- the third intermediate in the aqueous cleavage of the Si-N bond of SiF3-N(CH3)2 (a cluster model of SiCN) by OH⁻, 3 further explicit waters, etchant at 1 mol/L, associative path; at this point: adduct: B3LYP-D4/C-PCM silicon–nitrogen separation along the bond to the leaving group 2.056 angstrom, interatomic distance between Si and O in the new bond 1.590 angstrom, bond angle between the newly attached and departing groups 92 deg
- Ta at the Σ17 (410)[001] symmetric tilt grain boundary in fcc Cu, one solute atom per 0.79 nm²: RPBE (remark: only its sign in r2SCAN was checked against measurements) solute-induced change in the work of separation per solute atom in the Rice-Wang model, lowest-energy site on either fracture surface (negative = embrittling) 0.41 eV
- hydroxylated wurtzite ZnO(0001), with 5.6 bridging OH per nm², Br atom (in Br3Sn; bonded to Sn) of the adsorbed product of the step O-H* + SnBr4 → O-SnBr3* + HBr, coverage 0.92 per nm²: r2SCAN on r2SCAN+rVV10 geometries (remark: the slab has an unscreened polarization field; the product may have lower forms; less sure, as electrons probably drifted into a level that the hole pulls down) Bader charge on Br in the core-hole state, including the charge of the hole 0.17 e, increase in the adsorbate's Bader electron population with the core hole (an overestimate of the charge transfer) 0.35
- interstitial H near the interface of amorphous SiO2 on β-Ga2O3(-201), 5.2 Å into the β-Ga2O3 from interface 2, bonded to 1 O at charge +1, bonded to 2 Ga at charge -1: TASK (remark: one site in one model; the H stays a proton, with its electrons on the stack's own atoms; its depth differs with its charge; the same calculation in HSE06 missed its lab check) effective U for charge state 0 -1.91 eV